* MgZnLa2Ge2 [Immm]: SOGGA electronic density of states near the Fermi level (within about 0.2 eV) 0.554 states/eV per atom
* C10H16N2O3Se4 [C2/c]: SCAN+rVV10 average electron effective mass 4.87 m_0